Computed values

At the r2SCAN level, Co2AgZn3 (space group Cmmm) shows a NN Co–Zn separation of 2.54 Å and a NN Ag–Zn separation of 2.62 Å.